Computed values

crystal, system, theory, remark, initial-state Ga 1s binding-energy shift (relative to its element's mean in the defect-free film) [eV], initial-state Ga 1s binding-energy shift (relative to the same atom without the defect) [eV]
non-crystalline Ga-Zn oxide of metal composition Ga:Zn = 5:1, "Ga atom (bonded to 4 O; 3.01 Å from the defect) at an O vacancy holding one H (charge +1; as H on metal; the missing O was bonded to 3 Ga; nearest metals Ga at 1.6 Å, Ga at 1.9 Å, Ga at 3.0 Å, Ga at 3.2 Å and Ga at 3.6 Å)", DFT (r2SCAN), "not checked against measurements; a learned potential made the glass; includes a lasting rearrangement of the glass; without the cell's charged background, about 0.2 eV higher per unit of positive charge; with the core hole its sign may differ", 0.89, 0.27